First-principles data

Within HSE06+D3(BJ), the Sr-Cu-Zn compound Sr2CuZn [R3m] is found to have an average DOS within approximately ±0.2 eV of the Fermi level of 0.528 states/eV per atom and a Fermi-surface average of vF of 5.783 10⁵ m/s.

Within vdW-DF3-opt1, TaO [R-3m] (at 4 GPa) is found to have a lowest zone-center optical phonon frequency (negative if imaginary) of 196.8 1/cm.

Within r2SCAN+D3(BJ), pyrite-type GeN2 (+1.5% biaxial strain in the (001) plane) is found to have a mean atomic volume of 8.7 Å³/atom.

Within r2SCAN+D3(BJ), KLaO6Si2 [Fm-3m] is found to have an effective mass of electrons of 0.34 m₀.